tetragonal ordered Ba<sub>0.5</sub>Ca<sub>0.5</sub>F<sub>2</sub> (I4<sub>1</sub>/amd, no. 141); PET-MAD-S 1.6 (machine-learned potential); formation energy from the elements: -4.19 eV per atom
PbGe9Si2 (P3m1); DFT (r2SCAN); calculated energy band gap: 0.00 eV
orthorhombic ordered GaP<sub>0.6</sub>As<sub>0.4</sub> (Imm2, no. 44); DFT-PBEsol (remark: doubtful); average ε<sub>∞</sub>: 11.82; directionally averaged long-wavelength refractive index: 3.439
Ca2Zn4SiGe3 (Amm2); DFT-PBEsol (remark: doubtful: it relaxed to a cell whose proportions differ from the given one's by over 8%); volume: 18.5 Å3/atom